Computed values

GGA-PBEsol predicts that rhombohedral In4NAs2Sb (R3m, #160) (-2% uniaxial deformation along [0001]) has a density of electronic states g(E) within roughly 0.2 eV on either side of the Fermi level of 0.121 states/eV per atom, an elastic strain energy of 3.347 meV/atom and a uniaxial stress (tension positive) of -1.913 GPa.
LDA predicts that tetragonal In3NiMn2 (P4/mmm, #123) ((110) biaxial strain, ε = +3%) has a density of electronic states g(E) within roughly 0.2 eV on either side of the Fermi level of 0.687 states/eV per atom, a near-E_F spin polarization of -8.28 % and a maximum local spin moment of 2.872 Bohr magnetons.